Computed values

band alignment in G0W0 (on r2SCAN's bands) run on alpha-HfNBr(001) slab finished: ionisation energy by G0W0 at the most stable face = 7.18 eV, electron affinity by G0W0 = 3.66 eV
DFT-r2SCAN run on hexagonal ReSiB2P3 in P63mc finished: formation energy = -0.37 eV per atom
DFT-r2SCAN run on tetragonal Li2BeO2 in I-42d finished: volume = 7.3 Å³ per atom
r2SCAN+rVV10 run on ScAlO3 in R3m finished: density = 3.86 g/cm³, cohesive energy = 6.89 eV/atom; vs measured: ScAlO3 (perovskite, Pnma): density = 4.28 g/cm³
DFT-r2SCAN run on orthorhombic TlBi4O4Cl7 in C2221 finished: density = 6.47 g/cm³, energy above competing phases = 18 meV/atom, cohesive energy = 3.24 eV/atom
rev-vdW-DF2 run on tetragonal CaWO4 in I41/a finished: magnetic moment = 0.00 μB per atom
r2SCAN+rVV10 run on tetragonal TiSiSe in I4/mmm finished: formation energy = -0.86 eV per atom
VASP (mBJ) run on 1e15 cm⁻³ doped Ga3InAsP3 of thickness 0.92 µm (remark: an upper limit) finished: log10 of the tunnelling current at breakdown = -20 A/cm²
r2SCAN+rVV10 run on orthorhombic Ir4Cd2B3 in Amm2 finished: calculated band gap = 0.00 eV
DFT-r2SCAN run on NbNiSi in Pnma finished: volume = 13.4 Å³ per atom
r2SCAN+rVV10 run on trigonal MgZn2F6 in P-31m finished: electron effective mass = 0.51 electron masses
Our DFT code (r2SCAN) run on Ge:Ga ([Ga] = 10^20.05 cm⁻³) grown at 900 °C finished: log10 of the holes per cm³ = 20.05
PBE perturbation theory for the electronic part and Born charges, with r2SCAN-D4 force constants run on SiO2 of CHA topology incorporating 4 CF2 linkers finished: static permittivity = 3.17
r2SCAN, against HSE06's band edges run on K2NiF4-type Ba2SnO4, N_O center finished: defect's donor level, below the conduction-band bottom = 3.28 eV, dopant's acceptor level above the valence-band top = 2.31 eV, defect's deepest level, from the nearer band edge = 2.06 eV
DFT-r2SCAN run on hexagonal Mg6TlIn2 in P-62m finished: formation energy = -0.10 eV per atom
r2SCAN+rVV10 run on Mg(OH)I in Pnma finished: magnetic moment = 0.00 μB per atom
DFT-PBE run on H3CO–Si–CH2–Si(O)–NH2 dimers at −1% strain finished: strain and crowding energy = 1.33 eV per dimer
Our DFT code (PBEsol) run on Si: the Si(001) surface with 4 Cl added and 2 Si removed, structure 3bce2b finished: energy from the start = -0.29 eV
DD-RSH-CAM with spin-orbit coupling run on SrAl2Se4 in Cccm finished: calculated excess of the least direct gap over the band gap by DD-RSH-CAM = 0.00 eV
DFT-r2SCAN run on TiNbMoB6 in R3m, interstitial H finished: binding energy of one added H atom = -0.67 eV, volume that one added H atom takes up = 1.5 Å³, change of the cell's net moment with one H atom added = 0.00 μB
r2SCAN+rVV10 run on rhombohedral Ca3La8N9H2 in R3m finished: density = 5.75 g/cm³, energy above competing phases = 19 meV/atom, cohesive energy = 5.38 eV/atom, states at Fermi level = 0.09 per eV per atom
HSE06 with charge correction, and PBE+U band edges corrected to HSE06 run on Cd point defect in the Al15Ga15In6N36 host finished: luminescence energy = 2.21 eV
r2SCAN+rVV10 run on tetragonal Th2Ni2In in P4/mbm finished: density = 10.86 g/cm³, energy above competing phases = -57 meV/atom, cohesive energy = 5.56 eV/atom, states at Fermi level = 0.74 per eV per atom
DFT-PBE run on tetragonal SrIr2B2(001) slab in I4/mmm, same orientation, cut at a different position finished: surface energy = 1.09 J/m²